## Gd$_{7}$InV$_{8}$F$_{48}$ (space group Fm$\bar{3}$m)
r²SCAN+U results
remark: the magnetic order is undecided
maximum magnetic moment on an individual atom: 6.85 μ_B
μ_0M_s: 0.34 T
energy of the lowest non-ferromagnetic order relative to the ferromagnetic state: -2 meV per magnetic atom

## HfVAs (space group I4/mmm)
r²SCAN results
mean surface energy of the equilibrium morphology: 1.678 J/m^2
flatness of the minimum-surface-energy crystal shape: 1
elongation ratio of the Wulff shape: 1.11
sphericity of the equilibrium crystal shape: 0.93
formation energy of a 5 nm nanoparticle: -0.651 eV/atom

## K$_{3}$Tl(TeO$_{3}$)$_{2}$ (space group P$\bar{3}$)
r²SCAN+rVV10 results
D$_{calc}$: 4.71 g/cm^3
formation energy ΔE$_{cp}$ relative to the most competing phases: 23 meV atom⁻¹
E$_{coh}$: 3.75 eV/atom

## Sr$_{7}$GeTa$_{32}$O$_{88}$ (space group P312)
r²SCAN results
calculated band-gap energy: 3.55 eV

## Pt$_{3}$Si (space group C2/m), F$_{i}$
r²SCAN results
relaxation volume of one F interstitial: 14.3 Å^3
change in total magnetic moment of the cell on adding one F atom: 0.00 μ_B

## BiTiO$_{3}$Br (space group C2/m)
r²SCAN+rVV10 results
D$_{calc}$: 6.31 g/cm^3
formation energy ΔE$_{cp}$ relative to the most competing phases: 42 meV atom⁻¹
E$_{coh}$: 5.21 eV/atom

## NiGeP (space group P21/c), (10-1) surface, no spin
r²SCAN results
work function φ: 4.90 eV

## ordered ZnSe$_{0.25}$S$_{0.75}$ (space group I$\bar{4}$2m)
r²SCAN+rVV10 results
calculated E$_{g}$^dir: 2.46 eV

## ordered InSb$_{0.125}$As$_{0.875}$ (space group F$\bar{4}$3m), P$_{i}$
a hydrogen-like model (on r²SCAN+rVV10's band mass) results
remark: a hydrogen-like estimate
donor transition level below the conduction band minimum: 0.00 eV
distance of the deepest charge transition level from the closer band edge: 0.00 eV

## Cd4BeTe5 (space group I-4)
r²SCAN+rVV10 results
D$_{calc}$: 5.74 g/cm^3
formation energy ΔE$_{cp}$ relative to the most competing phases: 11 meV atom⁻¹
E$_{coh}$: 2.65 eV/atom

## Ni2GaS3 (space group Pnma)
r²SCAN results
G-modulus: 31 GPa
tensile modulus: 82 GPa

## Hf$_{3}$ZrO(001) surface (space group Cm)
BEEF-vdW, on RPBE's structures results
BEEF-vdW adsorption energy of CO: -3.12 eV

## cristobalite-like GeSe$_{2}$(112) surface (space group I$\bar{4}$2d)
r²SCAN+rVV10 results
γ$_{surf}$: 0.50 J/m^2

## CuThSe (space group P4/nmm), (001) surface
r²SCAN results
fluorine adsorption energy calculated with the r²SCAN functional: -1.51 eV

## Sc$_{5}$Hf$_{5}$Si$_{6}$ (space group Amm2)
r²SCAN results
mean atomic volume: 19.0 Å³/atom

## Sc$_{2}$In$_{4}$O$_{9}$ (space group P$\bar{3}$c1)
PBEsol results
heat of formation: -2.27 eV/atom

## HfZrN(102) surface (space group Pmn2$_{1}$)
r²SCAN results
γ$_{surf}$: 2.48 J/m^2

## Ba$_{3}$Bi$_{2}$RuO$_{9}$ (space group P$\bar{3}$c1)
r²SCAN results
heat of formation: -2.01 eV/atom

## calcite-type VBO3 (space group R-3c)
r²SCAN+U+rVV10 results
heat of formation: -2.64 eV/atom

## Ca3In2O6 (space group Pbam)
r²SCAN results
B$_{0}$: 117 GPa

## CaEu$_{4}$O$_{5}$ (space group I4/m)
r²SCAN results
maximum magnetic moment on an individual atom: 6.64 μ_B
μ_0M_s: 2.08 T
modulus of the electron spin polarization P(E$_{F}$): 88 %
energy of the lowest non-ferromagnetic order relative to the ferromagnetic state: 34 meV per magnetic atom

## RbCrSe$_{2}$ (space group R3m)
r²SCAN+rVV10 results
D$_{calc}$: 5.02 g/cm^3
formation energy ΔE$_{cp}$ relative to the most competing phases: 5 meV atom⁻¹
E$_{coh}$: 3.59 eV/atom

## BeGeN$_{2}$ (space group I$\bar{4}$2d)
an optimally tuned hybrid (PBE-based, with a spin-orbit correction) results
excess of the minimum direct energy gap over E$_{g}$ as predicted by the optimally tuned hybrid: 0.06 eV

## ordered Sc$_{0.25}$Al$_{0.75}$N (space group Cm), Si$_{N}$
the study of a defect (r²SCAN, along one configuration coordinate) results
defect luminescence FWHM at 300 K: 0.53 eV
Huang-Rhys factor of the defect: 8.4

## FePd$_{4}$ (space group I4/m)
r²SCAN+rVV10 results
net spin moment: 0.92 μB/atom

## CuHg$_{2}$AlTe$_{4}$(230) surface (space group Pmn2$_{1}$)
r²SCAN+rVV10 results
γ$_{surf}$: 0.32 J/m^2

## DyP (space group Fm-3m)
PBEsol results
G-modulus: 64 GPa
tensile modulus: 156 GPa

## CsLuMgTe$_{3}$ (space group Cmcm)
HSE06 results
calculated E$_{g}$^dir: 2.57 eV
calculated band gap with SOC: 2.18 eV

## Y$_{4}$HgSe$_{2}$ (space group Cmcm)
r²SCAN+rVV10 results
mean atomic volume: 26.4 Å³/atom

## CaCu$_{3}$S$_{3}$ (space group R$\bar{3}$)
r²SCAN results
net spin moment: 0.00 μB/atom

## Ta$_{5}$Ga$_{3}$ (space group I4/mcm)
r²SCAN results
formation energy of the most stable exchange antisite pair: 3.00 eV

## PtB(01$\bar{1}$2) surface (space group R$\bar{3}$m)
PBEsol results
γ$_{surf}$: 1.67 J/m^2